Simulation summary

C15 NbCo$_2$ / r2SCAN meta-GGA / compression modulus 211 GPa
AcAgSe2 [P21/c], (102) surface / r2SCAN meta-GGA / ionization energy 4.7 eV
ThRe2Al10 [Cmcm], (011) surface / r2SCAN meta-GGA / WF 4.1 eV
Hf2CSb [P63/mmc], gap: HSE06 / PBEsol, with independent particles / absorber thickness for OD = 3 at λ = 193 nm 47 nm / film refractive index at 193 nm 1.76 / 193 nm k value of the film 2.27
X2-Y$_2$SiO$_5$ [C2/c] / an optimally tuned hybrid (PBE-based) / tuned percentage of short-range HF exchange 28.4 % / Wannier function spread (tuning orbital) 1.32 Å²
TbNi2Si2 [I4/mmm] / r2SCAN meta-GGA (remark: 4f moments left out) / magnetic moment per atom 0.0 μB per atom
cubic MgRh$_2$Sn [Fm$\bar{3}$m], (111)-oriented surface / r2SCAN meta-GGA / WF 3.6 eV
spinel CuInSnS$_4$ [Imma] / strained cells' levels (r2SCAN, without spin-orbit coupling) / deformation potential constant for holes 1.1 eV